First-principles data

According to r²SCAN, hexagonal GaTaTi₂C₂ (P6₃/mmc) has a unscreened plasma energy of free electrons of 3.18 eV, a least unscreened plasma energy over polarisations of 3.06 eV, a lowest plasmon of 18.31 eV, a sunlight absorbed by an opaque piece of 45 %, a daylight through a 10 nm film of 24 % and a width of hyperbolic range of 0.00 eV.
According to r²SCAN, tetragonal ordered Sr₀.₅Ca₀.₅Au (P4/mmm) has a unscreened plasma energy of free electrons of 6.03 eV, a lowest plasmon of 10.77 eV, a plasmonic quality −ε1/ε2 at 633 nm of 1.0, a sunlight absorbed by an opaque piece of 35 %, a daylight through a 10 nm film of 64 % and a width of hyperbolic range of 0.00 eV.